{"formula": "Zn2PdO3", "sg": "P42/mmc", "xc": "r2SCAN", "atomic volume [A^3/atom]": 12.1}
{"formula": "MoC", "sg": "Pm-3m", "xc": "r2SCAN", "bulk modulus B0 [GPa]": 272}
{"formula": "Fe3Ag2Au3", "sg": "P4/mmm", "xc": "r2SCAN", "E_f [eV per atom]": -0.01}
{"formula": "RbLiNb2Se4", "sg": "P-3m1", "xc": "HSE06 with spin-orbit coupling where it matters, over all directions", "effective mass of electrons [m_e]": 1.09}
{"formula": "Ni6Fe3S8", "sg": "R-3m", "case": "gap: HSE06, wavelength: 193, period: 100, width: 30, height: 150", "xc": "Meep, on r²SCAN", "extinction ratio of the wire-grid polariser at a wavelength of 193 nm [dB]": 28.3, "wire-grid transmittance T at λ = 193 nm [%]": 28}
{"formula": "Cu2ZnTi2Ta2O12", "sg": "P222", "xc": "r²SCAN+U", "remark": "the magnetic order is undecided", "magnetization M [Bohr magnetons per atom]": 0.00}
{"formula": "Rb3Ca2VMo2O12", "sg": "C2", "xc": "r2SCAN", "D_calc [g cm⁻³]": 3.73, "energy above the convex hull of competing phases [meV/atom]": 14, "cohesive energy (E_coh) [eV per atom]": 5.42}
{"formula": "Pb2FeNbO6", "sg": "I4mm", "xc": "r²SCAN+U", "bulk modulus B0 [GPa]": 90}
{"formula": "SrFe4O7", "sg": "P-31c", "xc": "r2SCAN", "E_f [eV per atom]": -1.96}
{"formula": "NiCuAl2", "sg": "P4/mmm", "xc": "PBEsol", "atomic volume [A^3/atom]": 12.2}
{"formula": "Sr3Ca2Pt4Zn2P6", "sg": "P-3m1", "xc": "r²SCAN, from the Fermi surface", "mean plasma frequency [eV]": 4.33}
{"formula": "NbV4B6", "sg": "Cmmm", "xc": "r2SCAN", "D_calc [g cm⁻³]": 6.01, "energy above the convex hull of competing phases [meV/atom]": 15, "cohesive energy (E_coh) [eV per atom]": 6.53, "density of states at the Fermi level [per eV per atom]": 0.32}